DFT results

According to TM, the (110) surface of SrHfPd$_2$ (space group P4/mmm) (film 4.8 angstroms in thickness) has a density of states within about 0.2 eV of the Fermi energy of 0.732 states/eV per atom.